First-principles data

compound  space group  system  method  result
Hf2SnPtSe8  P2/m  -1.2% uniaxial strain parallel to [100]  rVV10  DOS within ~0.4 eV of E_F 0.283 states/eV per atom; E_strained − E_unstrained 0.792 meV atom⁻¹; σ (uniaxial, tension positive) -0.806 GPa
SrGaB2S3O3  P1  -  HSE06 hybrid DFT  DOS within ~0.4 eV of E_F 0.122 states/eV per atom
RhCd2Zn3  P4/mmm  -  r2SCAN+SOC  DOS within ~0.4 eV of E_F 0.309 states/eV per atom
NbMo2W  P4/mmm  -  HSE06 hybrid DFT  DOS within ~0.4 eV of E_F 0.373 states/eV per atom; maximum zone-centre phonon frequency ω_max of the modelled cell 283.2 cm^-1; mixing enthalpy with respect to P4/mmm NbW3 and P4/mmm NbMo3 -26.67 meV atom⁻¹
CoSn2  I4/mcm  -  LAK  DOS within ~0.4 eV of E_F 0.506 states/eV per atom
Pt4Rh6LiAu  I4/mmm  -  GGA-PBEsol  DOS within ~0.4 eV of E_F 1.372 states/eV per atom; G_H 109.0 GPa; Young's modulus (Voigt–Reuss–Hill average) 283.5 GPa; elastic modulus C11 359.5 GPa; elastic modulus C12 174.7 GPa; elastic modulus C13 186.7 GPa
RhAgTe4  P2/m  -  HSE06 hybrid DFT  DOS within ~0.4 eV of E_F 0.252 states/eV per atom
ZnCdAs4  P2/m  -  r2SCAN meta-GGA  DOS within ~0.4 eV of E_F 0.378 states/eV per atom; maximum zone-centre phonon frequency ω_max of the modelled cell 197.8 cm^-1; mixing enthalpy with respect to P-3m1 CdAs2 and P-3m1 ZnAs2 13.59 meV atom⁻¹